Calculated properties

* Ag2Bi2O2SSe (P4mm), Sb substituting for Bi (site 2 of 2), 1 in 8: r2SCAN+rVV10 (remark: doubtful: it includes the strain energy of another functional's geometry) substitution energy E_sub 0.35 eV